At the hybrid DFT (HSE06) level, the GaAlTe3 (010) surface (Cc, monoclinic) (6.3 Å thick layer) shows an average distance from each atom to its closest neighbor of 2.561 Å, a slab thickness between the outermost nuclei of 4.437 Å and a minimum nearest-neighbour distance of 2.528 Å.
At the TM level, the WPd3 (100) surface (I4/mmm, tetragonal) (5.8 Å thick layer) (remark: doubtful: it includes the strain energy of another functional's geometry) shows a specific surface energy of 2.75 J m⁻².